Computed values

1. α-cristobalite SiO2(101) with 4.9 single silanols per nm², O atom (in C2H6AlO3; bonded to H and O; donating an H bond to O) of the adsorbed product of the step O-AlMe2* + O3 → O-AlMe(CH2-OOOH)* (earlier: AlMe3 monomer binds at O-H and loses Me as CH4), coverage 0.61 per nm²: r²SCAN on r²SCAN+rVV10 geometries (remark: the product may have lower forms) Bader charge on O in the ground state -0.62 e
2. ZnO, Sn–vacancy complex (Sn(Zn)–V(O)), charge +2, atom: O with 3 Zn at 2.03 to 2.04 Å and 1 Sn at 2.06 Å, 2.1 Å from the defect: DFT-r2SCAN ground-state Bader charge of O -1.28 e, Bader charge difference Δq of O (defective minus pristine crystal) -0.01 e
3. bare, unpassivated (0001) surface of the α polymorph of Al2O3, surface O atom (bonded to 5 Al; 2.2 Å below the adsorbate-free surface's top heavy atom; one of 2 alike) beside reacted HCOOH (split into CHO2 (on Al) and H (on O)), θ = 0.73 nm⁻²: r²SCAN on r²SCAN+rVV10 geometries (remark: other products may be lower) Bader charge on O in the ground state -1.70 e, Bader charge on O in the core-hole state, including the charge of the hole -0.99 e, range of initial-state O 1s core-level shifts among like atoms (max − min) 0.12 eV
4. baddeleyite-type HfO2, S at the O position (S(O)), charge 0, on the O site with 3 Hf at 2.04 to 2.14 Å, atom: O with 3 Hf at 2.03 to 2.25 Å, 2.8 Å from the defect: DFT-r2SCAN ground-state Bader charge of O -1.29 e, Bader charge difference Δq of O (defective minus pristine crystal) 0.00 e
5. a-InGaZnO4 (6.9 OH/nm²), surface O atom (bonded to H and Ga, and to Ga of the adsorbate; donating an H bond to O; level with the adsorbate-free surface's top heavy atom) beside intact adsorbed GaMe3, θ = 0.86 nm⁻²: r²SCAN on r²SCAN+rVV10 geometries (remark: one small patch, and a learned potential made the glass; the surface is metastable, as it has a lower form; at best metastable, as a reacted form is lower) Bader charge on O in the ground state -1.31 e, Bader charge on O in the core-hole state, including the charge of the hole -0.81 e
6. bixbyite In2O3, Rh at the In position (Rh(In)), charge 0, on the In site with 6 O at 2.18 Å, atom: O with 1 Rh at 2.08 Å and 3 In at 2.16 to 2.22 Å, 2.1 Å from the defect: DFT-r2SCAN ground-state Bader charge of O -1.18 e, Bader charge difference Δq of O (defective minus pristine crystal) 0.11 e